DFT results

Formula  Case  Method  Remark  Adsorption energy ΔE_ads of the unreacted species (more negative = more strongly bound) [eV]  E(separated products) − E(separated reactants) [eV]  Energy of reaction for the most favourable site examined, with reactants and products at infinite separation [eV]  Energy change on forming the adsorbed products from the separated reactants [eV]
amorphous SiO2 with an areal fluorine density of 4.1 atoms/nm²  etch step (*O)SiF3 + ClF3(g) → *OClF2 + SiF4(g) (ClF3 breaking the last Si-O back bond; once the site has reacted with 2 HF), at the Si that starts bonded to F at 1.56, F at 1.57, F at 1.57 and O at 1.60 Å, whose 1.60 Å bond breaks, 1.45 nm² cell  rev-vdW-DF2//r²SCAN+rVV10  not checked against measurements; one patch of a glass that a learned potential made; one site of one small amorphous model; the surface is metastable, as it has a lower form  -0.46  0.36  -0.65  0.04